Crystal & Symmetry & Theory & Remark & Heat of formation [eV/atom] \\
\hline
monoclinic PdPt$_5$Ge$_2$Si & #6 & PBEsol & doubtful: it includes the strain energy of another functional's geometry & -0.49 \\